DFT results

## Mo4CoP [I422, no. 97]
HSE06 results
formation energy: -0.10 eV per atom

## InAl3AsP3 [Amm2]
PBEsol+SOC results
formation energy: -0.43 eV per atom

## β-beryllium monoxide
BEEF-vdW results
formation energy: -2.78 eV per atom
expt.: BeO (P63mc): formation enthalpy -610 kJ/mol (298 K)

## Ti3Zn [P63/mmc, no. 194]
HSE06 results
formation energy: -0.03 eV per atom

## HfSn2S2Se4 [P3m1, no. 156]
HSE06 results
remark: doubtful: it includes the strain energy of another functional's geometry
formation energy: -0.77 eV per atom

## LiCuSe [P-6m2]
SevenNet-l3i5 (machine-learned potential) results
formation energy: -0.56 eV per atom

## Ti2TaNi [P4/mmm, no. 123]
PET-OMat-S (machine-learned potential) results
formation energy: -0.19 eV per atom

## Cd2HgMgTe4 [Pmm2, no. 25]
PBEsol results
formation energy: -0.43 eV per atom

## AuCuIn2Se4 [I-4, no. 82]
SCAN+rVV10 results
formation energy: -0.40 eV per atom

## NiPd2Pt3Sb6 [R-3]
PBEsol results
formation energy: -0.41 eV per atom

## PtSi2 [Fm-3m, no. 225]
GAM results
formation energy: -0.38 eV per atom

## AgLi4NBr2 [R-3m, no. 166]
PBEsol+D3(BJ) results
formation energy: -0.87 eV per atom

## MgPtSn [F-43m, no. 216]
r²SCAN+SOC results
formation energy: -0.71 eV per atom

## Cs2AuInH6 [Cm]
PET-OMat-S (machine-learned potential) results
formation energy: -0.16 eV per atom

## RbKBaSrI6 [R3, no. 146]
WC results
remark: doubtful: it includes the strain energy of another functional's geometry
formation energy: -1.80 eV per atom

## Cs3NbSe3Te [R3m, no. 160]
MACE-MPA-0 (machine-learned potential) results
formation energy: -1.07 eV per atom

## CdHg3S3Se [R3m, no. 160]
r²SCAN+rVV10 results
formation energy: -0.38 eV per atom

## BaSrMgB2O6 [Cm, no. 8]
r²SCAN+D3(BJ) results
formation energy: -3.07 eV per atom

## MgCu3In2 [P-3m1, no. 164]
r2SCAN results
formation energy: -0.01 eV per atom

## In3B3As4Sb2 [P3m1, no. 156]
PET-OMat-S (machine-learned potential) results
formation energy: 0.32 eV per atom

## Ga2AlAs3 [P-3m1, no. 164]
r2SCAN results
formation energy: -0.11 eV per atom

## ZnRh2NiC [P4/mmm, no. 123]
MS1 results
formation energy: -0.01 eV per atom

## KLiHgF6 [P312, no. 149]
r2SCAN results
formation energy: -1.91 eV per atom

## Rh3Al [Pm-3m]
HSE06 results
formation energy: -0.60 eV per atom

## Zr3Si4C7 [R3m, no. 160]
HSE06 results
formation energy: -0.07 eV per atom

## ordered Ba0.5Sr0.5Te [R3m, no. 160]
r2SCAN results
formation energy: -2.01 eV per atom

## BiSb (bismuth antimonide) [R3m, no. 160]
RPA@r²SCAN results
remark: doubtful: it includes the strain energy of another functional's geometry
formation energy: 0.00 eV per atom

## Ba2HgSOBr2 [Cm, no. 8]
PBEsol results
formation energy: -1.83 eV per atom

## Ti3Pd [I4/mmm, no. 139]
optB88-vdW results
remark: doubtful: it includes the strain energy of another functional's geometry
formation energy: -0.26 eV per atom

## NbVO5 [Pmn21, no. 31]
OFR2 results
remark: doubtful: it includes the strain energy of another functional's geometry
formation energy: -2.55 eV per atom

## BaIn2S2Se2 [Cccm]
PBEsol results
formation energy: -1.07 eV per atom

## LuIn2GaN4 [P3m1, no. 156]
PET-MAD-S 1.6 (machine-learned potential) results
formation energy: -0.60 eV per atom